Calculated properties

La₃Ca₂Sb₃O₁₄ (R3̄m), absolute temperature 600 K / r2SCAN / phonon frequency at 50% of cumulative κ_lat (grain size 100 nm): 75 cm-1 / phonon frequency at 90% of cumulative κ_lat (grain size 100 nm): 353 cm-1
CuAgSr₂Se₂F₂ (P4̄m2), holes / r²SCAN + spin-orbit coupling / S at carrier concentration 1e+18 cm⁻³ and T = 300 K: 578 uV/K / S at carrier concentration 1e+19 cm⁻³ and T = 300 K: 382 uV/K / S at carrier concentration 1e+20 cm⁻³ and T = 300 K: 200 uV/K / S at carrier concentration 1e+21 cm⁻³ and T = 300 K: 74 uV/K